MACE-MPA-0 (machine-learned potential) predicts that GdPdSn (P-62m) (lattice fixed to that of GdPdAl) has a shear modulus (Hill average) of 44.57 GPa, a Young's modulus (Hill average) of 120.2 GPa, an elastic constant C11 of 186.4 GPa, an elastic constant C12 of 96.95 GPa, an elastic constant C13 of 114.6 GPa and an elastic constant C33 of 162.2 GPa.
PET-MAD-S 1.6 (machine-learned potential) gives Ta2NbMo3 (R-3m) a shear modulus (Hill average) of 52.42 GPa, a Young's modulus (Hill average) of 143.4 GPa, an elastic constant C11 of 250.3 GPa, an elastic constant C12 of 144.9 GPa, an elastic constant C13 of 148.4 GPa and an elastic constant C33 of 242.2 GPa.
PET-OMat-S (machine-learned potential) gives ZrNiGa (P63/mmc) a shear modulus (Hill average) of 42.59 GPa, a Young's modulus (Hill average) of 114.8 GPa, an elastic constant C11 of 215.4 GPa, an elastic constant C12 of 111.8 GPa, an elastic constant C13 of 106.1 GPa and an elastic constant C33 of 120.4 GPa.
MACE-MPA-0 (machine-learned potential) predicts that Y3NbO7 (Pnma) has a shear modulus (Hill average) of 66.15 GPa, a Young's modulus (Hill average) of 168.9 GPa, a Poisson's ratio (Hill average) of 0.277, a longitudinal speed of sound in a polycrystal of 6.424 km/s, a transverse speed of sound in a polycrystal of 3.570 km/s and an elastic Debye temperature of 494.5 K. Experiment gives Y3NbO7 (Fm-3m) a Young's modulus of 236 GPa.
MACE-MPA-0 (machine-learned potential) gives Fe7Mn3 (P3m1) a shear modulus (Hill average) of 89.68 GPa, a Young's modulus (Hill average) of 237.0 GPa, an elastic constant C11 of 377.5 GPa, an elastic constant C12 of 193.5 GPa, an elastic constant C13 of 107.4 GPa and an elastic constant C33 of 423.0 GPa.
SevenNet-0 (machine-learned potential) predicts that ordered V3Sn0.5Si0.5 (Pm-3) has a shear modulus (Hill average) of 52.77 GPa, a Young's modulus (Hill average) of 143.1 GPa, an elastic constant C11 of 231.3 GPa, an elastic constant C12 of 131.7 GPa, an elastic constant C44 of 54.87 GPa and a Poisson's ratio (Hill average) of 0.355.
PET-OMat-S (machine-learned potential) gives Mg2Hf2Zr (I4/mmm) a shear modulus (Hill average) of 34.00 GPa, a Young's modulus (Hill average) of 87.10 GPa, an elastic constant C11 of 126.1 GPa, an elastic constant C12 of 22.04 GPa, an elastic constant C13 of 56.75 GPa and an elastic constant C33 of 76.64 GPa.
PET-OMat-S (machine-learned potential) predicts that RuRe3 (P21/m) has a shear modulus (Hill average) of 143.4 GPa, a Young's modulus (Hill average) of 374.5 GPa, a Poisson's ratio (Hill average) of 0.306, a longitudinal speed of sound in a polycrystal of 5.264 km/s, a transverse speed of sound in a polycrystal of 2.783 km/s and an elastic Debye temperature of 377.3 K.
PET-OMat-S (machine-learned potential) predicts that CsRbPtCl4Br2 (I-4m2) has a shear modulus (Hill average) of 5.51 GPa, a Young's modulus (Hill average) of 13.47 GPa, an elastic constant C11 of 16.37 GPa, an elastic constant C12 of 4.63 GPa, an elastic constant C13 of 4.85 GPa and an elastic constant C33 of 11.95 GPa.
SevenNet-l3i5 (machine-learned potential) predicts that Sr2Ni3ZnGe4 (P-4m2) has a shear modulus (Hill average) of 25.61 GPa, a Young's modulus (Hill average) of 69.14 GPa, an elastic constant C11 of 110.7 GPa, an elastic constant C12 of 43.06 GPa, an elastic constant C13 of 69.34 GPa and an elastic constant C33 of 113.4 GPa.
PET-OMat-S (machine-learned potential) predicts that ScHfZr6 (P-6m2) has a shear modulus (Hill average) of 46.31 GPa, a Young's modulus (Hill average) of 118.2 GPa, an elastic constant C11 of 153.2 GPa, an elastic constant C12 of 49.38 GPa, an elastic constant C13 of 55.14 GPa and an elastic constant C33 of 170.0 GPa.
SevenNet-l3i5 (machine-learned potential) gives LuAl2GaN4 (Cmmm) a shear modulus (Hill average) of 86.11 GPa, a Young's modulus (Hill average) of 226.9 GPa, a Poisson's ratio (Hill average) of 0.318, a longitudinal speed of sound in a polycrystal of 6.643 km/s, a transverse speed of sound in a polycrystal of 3.433 km/s and an elastic Debye temperature of 529.8 K.
SevenNet-l3i5 (machine-learned potential) gives Y2InC (P63/mmc) a shear modulus (Hill average) of 39.19 GPa, a Young's modulus (Hill average) of 100.5 GPa, an elastic constant C11 of 135.4 GPa, an elastic constant C12 of 63.24 GPa, an elastic constant C13 of 41.51 GPa and an elastic constant C33 of 131.0 GPa.
BEEF-vdW gives BeMgO2 (I-42d) a shear modulus (Hill average) of 74.05 GPa, a Young's modulus (Hill average) of 190.9 GPa, an elastic constant C11 of 240.6 GPa, an elastic constant C12 of 112.3 GPa and an elastic constant C13 of 129.0 GPa.
MACE-MPA-0 (machine-learned potential) gives Co2PdNi4 (I4mm) a shear modulus (Hill average) of 99.46 GPa, a Young's modulus (Hill average) of 257.2 GPa, an elastic constant C11 of 353.2 GPa, an elastic constant C12 of 98.83 GPa, an elastic constant C13 of 166.4 GPa and an elastic constant C33 of 294.9 GPa.
SevenNet-l3i5 (machine-learned potential) predicts that HfTa2SiC3 (R3m) has a shear modulus (Hill average) of 78.49 GPa, a Young's modulus (Hill average) of 209.5 GPa, an elastic constant C11 of 414.2 GPa, an elastic constant C12 of 181.6 GPa, an elastic constant C13 of 128.5 GPa and an elastic constant C33 of 262.5 GPa.
MACE-MPA-0 (machine-learned potential) gives Ag6Au2In (Immm) a shear modulus (Hill average) of 22.95 GPa, a Young's modulus (Hill average) of 63.15 GPa, a Poisson's ratio (Hill average) of 0.376, a longitudinal speed of sound in a polycrystal of 3.155 km/s, a transverse speed of sound in a polycrystal of 1.407 km/s and an elastic Debye temperature of 179.0 K.
SevenNet-l3i5 (machine-learned potential) predicts that TaPtNi2 (P4/mmm) has a shear modulus (Hill average) of 55.98 GPa, a Young's modulus (Hill average) of 155.0 GPa, an elastic constant C11 of 327.0 GPa, an elastic constant C12 of 187.0 GPa, an elastic constant C13 of 193.0 GPa and an elastic constant C33 of 243.4 GPa.
r²SCAN gives PbGeS2 (P4/mmm) a shear modulus (Hill average) of 38.11 GPa, a Young's modulus (Hill average) of 94.89 GPa, an elastic constant C11 of 109.9 GPa, an elastic constant C12 of 60.80 GPa, an elastic constant C13 of 15.08 GPa and an elastic constant C33 of 156.5 GPa.
SevenNet-l3i5 (machine-learned potential) gives MnRuRhGa (R3m) a shear modulus (Hill average) of 26.77 GPa, a Young's modulus (Hill average) of 77.26 GPa, an elastic constant C11 of 259.9 GPa, an elastic constant C12 of 208.1 GPa, an elastic constant C13 of 204.2 GPa and an elastic constant C33 of 281.3 GPa.
PET-MAD-S 1.6 (machine-learned potential) predicts that Sc3IrRhPb (I4/mmm) has a shear modulus (Hill average) of 37.95 GPa, a Young's modulus (Hill average) of 99.63 GPa, an elastic constant C11 of 149.3 GPa, an elastic constant C12 of 83.59 GPa, an elastic constant C13 of 57.94 GPa and an elastic constant C33 of 114.8 GPa.
PET-OMat-S (machine-learned potential) gives Ti5Zn2 (C2/m) a shear modulus (Hill average) of 49.00 GPa, a Young's modulus (Hill average) of 127.0 GPa, a Poisson's ratio (Hill average) of 0.296, a longitudinal speed of sound in a polycrystal of 5.592 km/s, a transverse speed of sound in a polycrystal of 3.013 km/s and an elastic Debye temperature of 395.2 K.
MACE-MPA-0+D3(BJ) (machine-learned potential) gives TeAsI (C2) a shear modulus (Hill average) of 12.17 GPa, a Young's modulus (Hill average) of 31.59 GPa, a highest zone-centre vibration of the computed cell of 218.8 cm⁻¹, an energy relative to the P21/m order of 57.01 meV/atom and a Poisson's ratio (Hill average) of 0.298.
rev-vdW-DF2 predicts that TeSbCl (P3m1) has a shear modulus (Hill average) of 14.53 GPa, a Young's modulus (Hill average) of 36.58 GPa, an elastic constant C11 of 59.83 GPa, an elastic constant C12 of 16.25 GPa and an elastic constant C13 of 15.08 GPa.